{"compound": "HfOs/Cd2SeTe(110) interface", "method": "r2SCAN meta-GGA", "interfacial energy [J/m^2]": 0.57}
{"compound": "interface between a-SiO1.71N0.19 and WSe2 monolayer", "method": "r2SCAN with hybrid band edges", "remark": "a learned potential made the glass; this method failed its lab check", "conduction-edge offset (barrier for electrons) [eV]": 2.07, "valence-edge offset (barrier for holes) [eV]": 4.713}
{"compound": "Zr-terminated SrZrO3(101) covered by Mo(110)", "method": "r2SCAN+rVV10", "remark": "this method failed a lab check: a work of adhesion's change between two substrates", "work of separation W_sep [J/m^2]": 1.79, "work of adhesion (capped at twice the metal surface energy) [J/m^2]": 1.79, "wetting angle θ [deg]": 118}
{"compound": "α-FeSi2/Si(100) interface, with interfacial S", "method": "r2SCAN with HSE06 band edges", "remark": "this method failed its lab check", "φ_Bn [eV]": 0.76, "φ_Bp [eV]": 0.36}
{"compound": "Fm-3m DyH2(111) on C2/c SrSiO3(10-1)", "method": "r2SCAN+rVV10", "d_min (film–substrate) [Å]": 2.25, "interface dipole [eV]": 0.48}
{"compound": "interface between a-Ba0.5La0.5O0.76N0.33 and GaSb", "method": "r2SCAN meta-GGA", "remark": "a learned potential made the glass; this method failed its lab check", "mass density of the insulator [g/cm^3]": 5.243}
{"compound": "orthorhombic Ge2ON2(010)/β-TeO3(10-11)", "method": "r2SCAN+rVV10 with HSE06 band edges", "VBO (film relative to the substrate) [eV]": 0.70, "CBO (film relative to the substrate) [eV]": 2.01}
{"compound": "monoclinic Y2SiO5(10-1)/rhombohedral BaSiF6(11-20)", "method": "r2SCAN+rVV10 with HSE06 band edges", "VBO (film relative to the substrate) [eV]": 2.53, "CBO (film relative to the substrate) [eV]": -1.23}
{"compound": "TiSi/Si(110) interface, with interfacial Cl", "method": "r2SCAN meta-GGA", "interfacial energy [J/m^2]": 1.11}
{"compound": "ZrGe2/6H-SiC(000-1) interface", "method": "r2SCAN meta-GGA", "interfacial energy [J/m^2]": 1.53}
{"compound": "tetragonal AlGaAs2(112) [zincblende (110)] covered by tetragonal CdSnP2(110), coincidence cell 3", "method": "r2SCAN+rVV10", "ideal work of separation [J/m^2]": 1.75, "closest approach of atoms across the junction [Å]": 2.32, "interface dipole [eV]": -0.03}
{"compound": "ScCu2Ga on CdS(000-1)", "method": "r2SCAN meta-GGA", "interfacial energy [J/m^2]": -1.51}